DFT results

## α-cristobalite SiO2(101) slab bearing 4.9 single silanols (≡Si-OH) per square nanometer of surface, band of the O-H stretch of OH bonded to Si (one mode per cell) at the reacting site before the step O-SiMe3* + MoO2Cl2 → O-MoO2Cl* + SiMe3Cl (earlier: SiMe3(NMe2) binds at O-H and loses NMe2 as HNMe2), cell covering 1.6 square nanometres
rev-vdW-DF2 results
remark: not checked against measurements
infrared intensity per cell for polarization perpendicular to the surface: 30 km/mol

## hydroxylated α-Al2O3(0001) with a bridging OH density of 15.3 nm⁻², band of the antisymmetric C-H stretch of CH2 bonded to C and Ru (2 modes per cell) at the reacting site after the step Ru(dmbd)(CO)3 → Ru(dmbd)(CO)2* + CO (dmbd = 2,3-dimethylbutadiene), cell covering 1.4 square nanometres
r²SCAN+rVV10 results
remark: not checked against measurements; the product may have lower forms
infrared intensity per cell for polarization perpendicular to the surface: 0.1 km/mol

## Ru(0001), with a quarter layer of O in hcp hollows (2×2), band of the antisymmetric W-F stretch of F bonded to Ru and W (one mode per cell) at the reacting site after the step WF6 → WF5* + F*, 1.0 nm² cell
r²SCAN+rVV10 results
remark: not checked against measurements; the product may have lower forms
infrared intensity per cell for polarization perpendicular to the surface: 1.4 km/mol

## hydroxylated hexagonal La2O3(0001), with 10.0 OH per nm², band of the bend of OH bonded to Hf and two La (the 3rd highest in wavenumber of 4 such; one mode per cell) at the reacting site before the step O-HfCl3* + H2O → O-HfCl2(OH)* + HCl (earlier: HfCl4 binds at O-H and loses Cl as HCl), 1.2 nm² cell
DFT (PBEsol) results
remark: not checked against measurements; one of several forms of this termination; less sure, as it couples to atoms that were held; rough, from few k-points
per-cell infrared absorption intensity summed over x and y in the surface plane: 120 km/mol

## otherwise pristine 2×1-reconstructed silicon (001) surface, band of the scissor of SiH2 bonded to two Ge (one mode per cell) at the reacting site before the step SiH2* → SiH* + H* (bridging neighbouring atoms of two dimers in one row (Ge and Ge)), cell covering 2.4 square nanometres
r²SCAN+rVV10 results
remark: not checked against measurements
infrared intensity per cell for polarization perpendicular to the surface: 51 km/mol

## (0001)-oriented β-Si3N4 with 6.0 OH and 6.0 NH surface species per nm², band of the O-H stretch of OH bonded to Si (one mode per cell) at the reacting site after the step O-H* + HfCl4 → O-HfCl3* + HCl, cell covering 1.5 square nanometres
DFT (PBEsol) results
remark: not checked against measurements; the product may have lower forms; rough, from few k-points
per-cell infrared absorption intensity summed over x and y in the surface plane: 1.4 km/mol

## Rh(111) with no preadsorbed species, band of the antisymmetric C-H stretch of CH3 bonded to C (the 3rd highest in wavenumber of 3 such; one mode per cell) at the reacting site after the step ZnEt2 → ZnEt* + Et*, cell covering 1.0 square nanometres
rev-vdW-DF2 results
remark: not checked against measurements; the product may have lower forms
infrared intensity per cell for polarization perpendicular to the surface: 0.0 km/mol

## hydroxylated monoclinic HfO2(-111) slab carrying 2.3 bridging and 2.3 terminal OH groups per square nanometer, band of the rock of CH3 bonded to C (mixed with the twist of CH2 bonded to Al and C; wag of CH2 bonded to Al and C; the lower in wavenumber of 2 such; 4 modes per cell) at the reacting site after the step O-H* + AlEt3 → O-AlEt2* + C2H6, cell covering 1.3 square nanometres
rev-vdW-DF2 results
remark: not checked against measurements; the product may have lower forms
infrared intensity per cell for polarization perpendicular to the surface: 2.9 km/mol

## amorphous InGaZnO4 with 6.9 OH per nm², band of the bend of OH bonded to Ga (the lower in wavenumber of 2 such; one mode per cell) at the reacting site before the step O-GaMe2* + H2O → O-GaMe(OH)* + CH4 (earlier: GaMe3 binds at O-H and loses Me as CH4), 1.2 nm² cell
r²SCAN+rVV10 results
remark: not checked against measurements; one small patch, and a learned potential made the glass
infrared intensity per cell for polarization perpendicular to the surface: 21 km/mol

## Ir(111) with no preadsorbed species, band of the bend of CH bonded to two C and Ir (mixed with the C-C stretch of CH bonded to two C and Ir; the highest in wavenumber of 5 such; 2 modes per cell) at the reacting site before the step C5H5* + H* → CpH (earlier: CpH dissociates at a bond to H), cell covering 1.0 square nanometres
DFT (PBEsol) results
remark: not checked against measurements
infrared intensity per cell for polarization perpendicular to the surface: 0.0 km/mol

## Al(111) with no preadsorbed species, band of the antisymmetric Al-O stretch of O bonded to three Al (mixed with the Al-O stretch of O bonded to Al and Mo; the higher in wavenumber of 2 such; one mode per cell) at the reacting site after the step MoO2Cl2 → MoOCl2* + O*, cell covering 1.1 square nanometres
DFT (PBEsol) results
remark: not checked against measurements; the product may have lower forms
infrared intensity per cell for polarization perpendicular to the surface: 0.5 km/mol

## Mo(110) with no preadsorbed species, band of the in-plane vibration of H bonded to three Mo (mixed with the up-and-down vibration of H bonded to three Mo; the 3rd highest in wavenumber of 3 such; 2 modes per cell) at the reacting site before the step SiH2* → SiH* + H* (earlier: SiH4 dissociates at its bond to H, then the fragment gives H to the face), cell covering 1.1 square nanometres
r²SCAN+rVV10 results
remark: not checked against measurements
infrared intensity per cell for polarization perpendicular to the surface: 0.3 km/mol

## TiN(111), with a full layer of NH in the places of the next N, band of the symmetric Mo-O stretch of O bonded to Mo (one mode per cell) at the reacting site after the step N-H* + MoO2Cl2 → N-MoO2Cl* + HCl, 0.9 nm² cell
DFT (PBEsol) results
remark: not checked against measurements; an idealized termination; the product may have lower forms
infrared intensity per cell for polarization perpendicular to the surface: 16 km/mol